Computed values

The etch step (*Si)2SiCl2 + HCl(g) → (*Si)SiCl3 + *SiH (HCl breaking the Si-Si back bond; once the site has reacted with 1 HCl) on Si(111), with one Cl on each top Si atom (1.15 nm² cell) was studied in HSE06-D3(BJ)//r2SCAN+rVV10 (remark: r2SCAN+rVV10 missed its lab check on barriers; includes the strain of a crowded layer), where its E(TS) − E(adsorbed state) equals 2.87 eV, its apparent activation barrier relative to the separated reactants equals 2.69 eV, its barrier height for the reverse reaction equals 2.45 eV and its maximum energy climb along the reaction path, from any state to a later one equals 2.87 eV.
The etch step (*O)Si(OH)3 + HCOOH(g) → *OH + Si(OCHO)(OH)3(g) (HCOOH breaking the last Si-O back bond; once the site has reacted with 2 H2O) on α-cristobalite SiO2(101) at a single-silanol coverage of 4.9 groups/nm² (1.63 nm² cell) was studied in HSE06-D3(BJ)//r2SCAN+rVV10 with a CCSD(T) cluster correction (remark: r2SCAN+rVV10 missed its lab check on barriers), where its E_act (adsorbed reactants → TS) equals 1.97 eV, its transition state energy E_TS referenced to the free reactants equals 1.12 eV, its reverse activation barrier with respect to the adsorbed final state equals 1.42 eV and its effective activation energy E_a,eff (largest rise from any state to any subsequent state, desorption included) equals 1.97 eV.